First-principles data

## Nb4Ni (Fmmm)
r2SCAN results
density of states within about 0.2 eV of the Fermi energy: 0.978 states/eV per atom